DFT results

O vacancy with extra NH, near the a-HfO2/a-In2O3 interface, 0.0 Å into the a-HfO2 from interface 1 | HISS (remark: one site in one model; the passivant doesn't stay bonded at the defect; includes a wider rearrangement of the stack; its depth differs with its charge; the same calculation in HSE06 missed its lab check) | E(+4/+3) − E_V, with E_V of amorphous In2O3: 1.58 eV